DFT results

- ordered Ge0.4375Si0.5625 (space group No. 1): DFT-r2SCAN electron effective mass at 4° from the normal to the ac plane 0.22 m_0, electron mass 4° off the a-axis 0.26 m_0, effective mass of electrons at an angle of 2° to the crystallographic c axis 0.79 m_0
- Ag6AlF8 (space group No. 164): DFT-r2SCAN number of electrons in occupied 4d states per Ag atom 9.9, silver 4d band centre (filled states only, Fermi level at zero) -3.11 eV, number of electrons in occupied 3p states per Al atom 0.5, aluminum 3p band centre (filled states only, Fermi level at zero) -6.52 eV, number of electrons in occupied 2p states per F atom 5.7, fluorine 2p band centre (filled states only, Fermi level at zero) -5.31 eV